DFT results

## Cr in fcc Cu at the Σ = 11 symmetric tilt boundary, GB plane (113), rotation axis [1$\bar{1}$0], 0.85 nm² per solute atom
PBEsol results
remark: only its sign in r2SCAN was checked against measurements
Rice-Wang change in the work of separation per solute atom (negative if embrittling) (solute at its most stable site on either fracture surface): 0.21 eV

## O substituting for N at the Σ5 (210)[001] symmetric tilt grain boundary in rock-salt TiN, one solute atom per 0.80 nm²
PBEsol results
remark: not checked against measurements
Rice-Wang change in the work of separation per solute atom (negative if embrittling) (solute at its most stable site on either fracture surface): -0.43 eV

## Ru substituting for Sc at the coincidence interface of Al3Sc(111) with N-terminated wurtzite AlN(000-1), one solute atom per 1.16 nm², matched at 4:13 surface cells, rotated by 13.9°, AlN strained by 3.2% and 3.2%
PBEsol results
remark: the same calculation in r2SCAN missed its lab check; an idealized interface, with no sites tried inside the AlN; the fracture surfaces are metastable; the conductor would break within itself first; includes a transfer of charge that parted faces wouldn't have
Rice-Wang change in the work of separation per solute atom (negative if embrittling) (solute on the AlN fracture surface): 1.50 eV

## zinc at the coincidence-lattice interface of iridium (111) with the titanium-terminated (111) face of TiN, one impurity atom per 1.02 nm², near-coincidence match of 16:13 surface cells, in-plane rotation 13.9°, misfit accommodated by straining TiN 0.8% and 0.8%
r2SCAN results
remark: this method missed its lab check; an idealized interface, with no sites tried inside the TiN; the conductor would break within itself first
Rice-Wang change in the work of separation per solute atom (negative if embrittling) (solute on the Ir fracture surface): -0.63 eV
change in the work of separation per area (solute on the Ir fracture surface): -0.10 J/m²

## Sn at the coincidence interface of Cu(111) with W(110), one solute atom per 1.11 nm², matched at 10:8 surface cells, rotated by 5.3°, W strained by -0.3% and -2.3%
r2SCAN results
remark: this method missed its lab check; an idealized interface, with no sites tried inside the W; the conductor would break within itself first
Rice-Wang change in the work of separation per solute atom (negative if embrittling) (solute on the W fracture surface): -1.39 eV
change in the work of separation per area (solute on the W fracture surface): -0.20 J/m²

## Ru(0001)/double-layer graphene coincidence interface containing Al, one solute per 0.82 nm² of interface, 13:16 surface-cell match, rotation angle 13.9°, graphene under -1% and -1% in-plane strain
r2SCAN+rVV10 results
remark: the same calculation in r2SCAN missed its lab check; an idealized interface, with no sites tried inside the graphene
Rice-Wang change in the work of separation per solute atom (negative if embrittling) (solute on the Ru fracture surface): -0.25 eV
change in the work of separation per area (solute on the Ru fracture surface): -0.05 J/m²

## Ru on the Cu site at the (112)[1$\bar{1}$0] symmetric tilt grain boundary in θ-CuAl$_{2}$, 0.83 nm² per solute atom
RPBE results
remark: not checked against measurements; the fracture surfaces are metastable
Rice-Wang change in the work of separation per solute atom (negative if embrittling) (solute left where the cleavage finds it): 1.05 eV

## Cu substituting for Sc at the coincidence interface of Al3Sc(111) with Ta-terminated WC-type TaN(0001), one solute atom per 0.87 nm², matched at 1:4 surface cells, rotated by 0°, TaN strained by -1.6% and -1.6%
RPBE results
remark: the same calculation in r2SCAN missed its lab check; an idealized interface, with no sites tried inside the TaN; the conductor would break within itself first
Rice-Wang change in the work of separation per solute atom (negative if embrittling) (solute on the Al3Sc fracture surface): 0.12 eV